Calculated properties

* NiSnTa2O8 (C2/m): GGA-PBE net magnetization 0.2 μB/atom
* Th2FeS5 (C2/c, #15), in the ferromagnetic phase: GGA-PBEsol net magnetization 0.5 μB/atom
* Mn2NiO3 (P-3m1, #164): GGA-PBEsol (remark: doubtful: the cells may differ in a second way, such as a distortion that only some of them made, so their differences needn't come from the stated change) net magnetization 1.8 μB/atom
* Ba3CdV2O9 (P-3m1): PBE+U net magnetization 0.0 μB/atom
* HfVSe4 (P2/m, #10), (100) biaxial strain, ε = +0.75%: PBE+D3(BJ) net magnetization 0.2 μB/atom
* VMnAl2B2 (Amm2, #38): DFT-LDA net magnetization 0.1 μB/atom
* Fe4TeSO12 (Cmmm, #65): GGA-PBEsol net magnetization 0.5 μB/atom
* YCoTeO6 (P-31c, #163): r²SCAN net magnetization 0.0 μB/atom
* FeMoPBi (P3m1, #156), applied [0001]–[1-100] shear of +2.25%: GGA-PBE net magnetization 0.3 μB/atom
* MnRuNiGe (F-43m, #216): GGA-PBE net magnetization 1.1 μB/atom
* FeCo6Pt7 (P4/mmm, #123), -1.5% biaxial (001) strain at constant perpendicular cell length: GGA-PBE net magnetization 1.2 μB/atom
* Fe5Co3PtNi (Amm2, #38), (001) biaxial strain, ε = +2%: GGA-PBE net magnetization 1.9 μB/atom
* Mn5Re2O12 (C2/m, #12): PBE+U net magnetization 1.2 μB/atom
* Ni: DFT-LDA net magnetization 0.6 μB/atom [experiment: saturation moment per atom 0.6 μB (bulk value)]
* Ta3FeS6 (P6322), spins ferromagnetic: r²SCAN net magnetization 0.1 μB/atom
* Mn3SSe2 (C2/m, #12), (010) biaxial strain, ε = +4.5%: HSE net magnetization 0.0 μB/atom
* Nd2NiSi3 (P-6m2, #187): r²SCAN net magnetization 1.1 μB/atom
* Ca2Ti2MnO8 (C2/m, #12), (001) biaxial strain, ε = +1%: r²SCANh net magnetization 0.2 μB/atom
* V2RuFe (P4/mmm, #123), (100) biaxial strain, ε = +0.8%: GGA-PBE net magnetization 0.3 μB/atom
* BePr3PSe4 (P-43m, #215), at p = 1 GPa: GGA-PBEsol net magnetization 0.7 μB/atom
* CoPdGe (P4/nmm, #129), in the unit cell of IrPdGe: GGA-PBEsol net magnetization 0.2 μB/atom
* MnTi2O4 (Fd-3m, #227), under uniaxial strain of +2% in the [001] direction: GGA-PBEsol net magnetization 0.5 μB/atom
* B2 CoFe (Pm-3m, #221): GGA-PBE net magnetization 2.2 μB/atom [experiment: saturation moment per atom 2.35 μB (CuZn type, 0 K, ordered state)]
* Nb3VSe8 (P3m1, #156): r²SCAN net magnetization 0.1 μB/atom